Calculated properties

dibarium nitride (Ba2N) (space group #166), (11-20) facet, 3.9 Å thick film by r²SCAN (remark: doubtful) => electronic density of states near the Fermi level (within about 0.2 eV) 0.470 states/eV per atom
PrSbTe (space group #129) by PBEsol => electronic density of states near the Fermi level (within about 0.2 eV) 2.648 states/eV per atom, spin polarization P close to the Fermi level 92.13 %, maximum site-projected spin moment 1.880 μB
Sr2CuO4 (space group I4/mmm), (001) surface, 12.2 Å film by r²SCAN => electronic density of states near the Fermi level (within about 0.2 eV) 0.412 states/eV per atom
(11-20) HfTiSi2 surface (space group #166), 3.8 Å thick film by PBEsol => electronic density of states near the Fermi level (within about 0.2 eV) 1.226 states/eV per atom
PtPdSi2 (space group Pmc21), (010) surface, 6.0 Å film by WC => electronic density of states near the Fermi level (within about 0.2 eV) 0.471 states/eV per atom
(11-20) TaNbC2 surface (space group #187), 6.0 Å thick film by r²SCAN => electronic density of states near the Fermi level (within about 0.2 eV) 0.401 states/eV per atom
(010) WMoGe2Si2 surface (space group #65), 4.0 Å thick film by PBE => electronic density of states near the Fermi level (within about 0.2 eV) 1.128 states/eV per atom
(11-20) CoCu surface (space group #166), 4.9 Å thick film by PBE => electronic density of states near the Fermi level (within about 0.2 eV) 0.982 states/eV per atom, spin polarization P close to the Fermi level -61.78 %, maximum site-projected spin moment 1.808 μB
TaW (space group C2/m), (100) surface, 16.0 Å film by r²SCAN => electronic density of states near the Fermi level (within about 0.2 eV) 0.783 states/eV per atom
IrCuAl2 (space group P63mc), (10-10) surface, 3.6 Å film by PBEsol => electronic density of states near the Fermi level (within about 0.2 eV) 0.515 states/eV per atom
(11-20) Li2Pt surface (space group #191), 12.5 Å thick film by PBE+SOC => electronic density of states near the Fermi level (within about 0.2 eV) 0.303 states/eV per atom
(100) rutile vanadium dioxide surface, 9.1 Å thick film by LDA (remark: doubtful) => electronic density of states near the Fermi level (within about 0.2 eV) 0.684 states/eV per atom
(110) V2CN surface (space group #123), 8.3 Å thick film by LDA => electronic density of states near the Fermi level (within about 0.2 eV) 0.769 states/eV per atom
silver (Ag), film with its surfaces parallel to the (10-10) planes, ~10 Å thick, outermost Ag replaced by Au by PBE => electronic density of states near the Fermi level (within about 0.2 eV) 0.277 states/eV per atom
(110) HgLi3 surface (space group #225), 9.2 Å thick film by PBE => electronic density of states near the Fermi level (within about 0.2 eV) 0.503 states/eV per atom
(100) WCrSi4 surface (space group #65), 6.6 Å thick film by LDA (remark: doubtful) => electronic density of states near the Fermi level (within about 0.2 eV) 0.746 states/eV per atom
(001) Hf3C2N surface (space group #71), 4.8 Å thick film by PBEsol => electronic density of states near the Fermi level (within about 0.2 eV) 0.623 states/eV per atom
(110) MgAg2 surface (space group #12), 5.9 Å thick film by PBE (remark: doubtful) => electronic density of states near the Fermi level (within about 0.2 eV) 0.368 states/eV per atom
dicalcium nitride (Ca2N) (space group #166), (11-20) facet, 5.3 Å thick film by LDA => electronic density of states near the Fermi level (within about 0.2 eV) 0.624 states/eV per atom
YTaSi2 (space group #26) by PBE => electronic density of states near the Fermi level (within about 0.2 eV) 0.265 states/eV per atom
PdTaNbS6 (space group #8), freestanding sheet, 2 monolayers by PBE+D3(BJ) => electronic density of states near the Fermi level (within about 0.2 eV) 0.163 states/eV per atom
(110) Hf2RuNi surface (space group #123), 9.1 Å thick film by PBE => electronic density of states near the Fermi level (within about 0.2 eV) 0.828 states/eV per atom
(110) CsNaAu2 surface (space group #123), 11.1 Å thick film by PBE => electronic density of states near the Fermi level (within about 0.2 eV) 0.084 states/eV per atom
tantalum disulfide (TaS2) (space group #166) by PBE+D3(BJ) => electronic density of states near the Fermi level (within about 0.2 eV) 0.471 states/eV per atom, mean Fermi velocity ⟨v_F⟩ 5.488 10⁵ m/s